- MnPdCu<sub>2</sub> [Pmmn, no. 59]: r2SCAN avg. Bader vol. (Mn) 11.1 Å³, avg. Bader vol. (Pd) 17.0 Å³, avg. Bader vol. (Cu) 12.4 Å³
- C<sub>17</sub>H<sub>10</sub>ClF<sub>4</sub>N<sub>3</sub> [P-1, no. 2]: r2SCAN+rVV10 avg. Bader vol. (C) 8.4 Å³, avg. Bader vol. (H) 6.4 Å³, avg. Bader vol. (N) 16.5 Å³, avg. Bader vol. (Cl) 29.8 Å³, avg. Bader vol. (F) 15.7 Å³
- Ca<sub>13</sub>Pt<sub>2</sub> [P-1, no. 2]: r2SCAN avg. Bader vol. (Ca) 33.1 Å³, avg. Bader vol. (Pt) 68.5 Å³
- BaCa<sub>2</sub>MgIn<sub>4</sub> [R-3m, no. 166]: r2SCAN avg. Bader vol. (Ba) 33.3 Å³, avg. Bader vol. (Ca) 15.8 Å³, avg. Bader vol. (Mg) 10.1 Å³, avg. Bader vol. (In) 44.1 Å³
- DyH<sub>2</sub>I [R-3m, no. 166]: r2SCAN+rVV10 avg. Bader vol. (Dy) 15.2 Å³, avg. Bader vol. (H) 8.0 Å³, avg. Bader vol. (I) 38.7 Å³
- Y<sub>6</sub>MgSi<sub>2</sub>Se<sub>14</sub> [P3, no. 143]: r2SCAN avg. Bader vol. (Y) 15.5 Å³, avg. Bader vol. (Mg) 5.7 Å³, avg. Bader vol. (Si) 7.8 Å³, avg. Bader vol. (Se) 31.3 Å³
- Na3NO4 [Pbca]: r2SCAN avg. Bader vol. (Na) 8.5 Å³, avg. Bader vol. (N) 4.1 Å³, avg. Bader vol. (O) 15.6 Å³
- Co5Si2B [I4/mcm]: r2SCAN avg. Bader vol. (Co) 10.2 Å³, avg. Bader vol. (Si) 10.5 Å³, avg. Bader vol. (B) 7.2 Å³
- ordered CsMg<sub>0.5</sub>Zn<sub>0.5</sub>Sb [Ibam, no. 72]: r2SCAN+rVV10 avg. Bader vol. (Cs) 39.9 Å³, avg. Bader vol. (Mg) 7.8 Å³, avg. Bader vol. (Zn) 18.4 Å³, avg. Bader vol. (Sb) 48.9 Å³
- C13H10BrN3 [P21]: r2SCAN+rVV10 avg. Bader vol. (C) 10.0 Å³, avg. Bader vol. (H) 6.6 Å³, avg. Bader vol. (N) 13.1 Å³, avg. Bader vol. (Br) 34.5 Å³
- C16H22N8NiO10 [P-1]: r2SCAN+rVV10 avg. Bader vol. (Ni) 8.8 Å³, avg. Bader vol. (C) 9.7 Å³, avg. Bader vol. (O) 16.8 Å³, avg. Bader vol. (N) 12.3 Å³, avg. Bader vol. (H) 3.5 Å³
- K<sub>3</sub>Na<sub>2</sub>TiF<sub>9</sub> [P-3m1, no. 164]: r2SCAN avg. Bader vol. (K) 20.1 Å³, avg. Bader vol. (Na) 7.6 Å³, avg. Bader vol. (Ti) 6.4 Å³, avg. Bader vol. (F) 16.2 Å³